CSi [P63mc], interstitial sodium at a (0001) stacking fault, (4,1) in Zhdanov notation,, 4H polytype, Zhdanov notation read towards the Si face, charge state +1 by PBEsol on rescaled r2SCAN geometries (VASP) (remark: not checked against measurements; uncertain by about 0.005 eV from the potential step across the fault) -> segregation energy (on the lowest site near the fault's middle, negative if bound, from the side of the polar fault on which the guest's energy is lower) 0.114 eV
single Sc-for-Ni substitution in the outermost atomic layer of the Ni-terminated (100) facet of δ-Ni2Si, c > a > b cell setting by r2SCAN+rVV10 on rescaled rev-vdW-DF2 geometries (remark: the same calculation in rev-vdW-DF2 missed its lab check on pure metals) -> segregation energy (from the like site 4.4 Å deep, negative if this site is favored) -1.48 eV
OZn [P63mc], Mn_Zn at the (10-10) IDB* inversion domain boundary, defect charge of 0 by HSE06 on r2SCAN geometries (remark: not checked against measurements) -> segregation energy (on the site nearest the fault plane, negative if bound) -0.009 eV
single Nb_Si defect 2.7 Å beneath the Si-terminated IrSi(011) surface, c > a > b cell setting by rev-vdW-DF2 (remark: this method missed its lab check on pure metals; a whole plane shifted sideways, so it may depend on the slab's size; reference state: a whole plane shifted sideways, so it may depend on the slab's size) -> segregation energy (from the like site 4.5 Å deep, negative if this site is favored) -0.34 eV
CdSe [P63mc], substitutional Na solute on the Cd site at the (0001) deformation fault (I2), defect charge of -1 by r2SCAN (VASP) (remark: not checked against measurements; uncertain by about 0.01 eV from the potential step across the fault) -> segregation energy (on the site nearest the fault plane, negative if bound, from the side of the polar fault on which the guest's energy is lower) 0.034 eV, segregation energy (on the lowest site near the fault, negative if bound, from the side of the polar fault on which the guest's energy is lower) 0.006 eV
Pt [Fm-3m], iridium on the platinum sublattice at the γus configuration for (111) slip by 1/6[11-2] by r²SCAN (remark: not checked against measurements) -> segregation energy (on the site nearest the fault plane, negative if bound) 0.042 eV, segregation energy (on the lowest site near the fault, negative if bound) -0.021 eV, change in the fault energy per 1% of sites (estimated for a dilute random solution) 0.5 mJ/m²
Rh(110) with one top-layer Rh atom replaced by Sc by r2SCAN+rVV10 on rescaled rev-vdW-DF2 geometries (remark: the same calculation in rev-vdW-DF2 missed its lab check on pure metals; reference state: run without spin, though it may be magnetic) -> segregation energy (from the like site 5.2 Å deep, negative if this site is favored) -0.95 eV
Ti substituted for one N atom 2.1 Å below the TiN(100) surface, relaxed Ti position: off-site by r2SCAN+rVV10 on rescaled rev-vdW-DF2 geometries (remark: the same calculation in rev-vdW-DF2 missed its lab check on pure metals; metastable, as a structure with a displaced host atom lies over 1 eV lower; reference state: run without spin, though it may be magnetic) -> segregation energy (from the like site 4.3 Å deep, negative if this site is favored) 0.26 eV
Ti5Si3(0001) slab with one Ga atom substituted at the Ti site 1.1 Å below its Si/Ti-terminated surface by r2SCAN+rVV10 on rescaled rev-vdW-DF2 geometries (remark: the same calculation in rev-vdW-DF2 missed its lab check on pure metals; the slab may have a lower magnetic state; reference state: run without spin, though it may be magnetic) -> segregation energy (from the like site 3.8 Å deep, negative if this site is favored) 0.00 eV